DFT results

With r2SCAN, we obtain for Al3Fe (#136) a bulk modulus B of 121 GPa.
Calculations on IrTaTi4(010) surface (#12) with PET-MAD, on structures that it relaxed and DFT didn't (remark: on (010), with the saddle 0.86 eV below the gas) yield a dissociative adsorption barrier of gas-phase H2O (MLIP, on MLIP-relaxed structures) of 0.00 eV.